DFT results

Q: What does r2SCAN+rVV10 give for Lu2OSe2 in No. 62?
A: The formation energy is -2.7 eV per atom.

Q: What does PBE give for RbNi2P in Pmmn?
A: The formation energy is -0.3 eV per atom.

Q: What does r2SCAN give for CaRh3Si2 in No. 74 (no spin)?
A: The formation energy is -1.0 eV per atom.

Task: estimate the r2SCAN+U result for Zn2MnO3 in No. 157.
Answer: formation energy -1.8 eV per atom

Task: estimate the HSE06 result for Li4ZrTiN4 in No. 3.
Answer: formation energy -1.2 eV per atom

Q: What does r2SCAN give for KBi2 in No. 194?
A: The formation energy is -0.3 eV per atom.

Task: estimate the r2SCAN result for LiGdSi in No. 189.
Answer: formation energy -0.6 eV per atom

Q: What does r2SCAN give for LiBa3N in P63/mmc?
A: The formation energy is -0.4 eV per atom.

Q: What does r2SCAN+U+rVV10 give for Ca2Mn2AsCl5 in P-4m2?
A: The formation energy is -1.8 eV per atom.

Task: estimate the r2SCAN result for Ti3Pt4Sb4 in No. 160.
Answer: formation energy -0.7 eV per atom

Task: estimate the r2SCAN+rVV10 result for Na2CoBr4 in No. 65.
Answer: formation energy -1.2 eV per atom

Q: What does r2SCAN give for double perovskite Ba2CdReO6?
A: The formation energy is -2.3 eV per atom.